Calculated properties

Task: estimate the DFT (r2SCAN) result for CoAl$_{5}$ (Pmma).
Answer: cobalt 3d density of states at the Fermi energy per eV per cobalt atom 0.37 and aluminum 3p density of states at the Fermi energy per eV per aluminum atom 0.19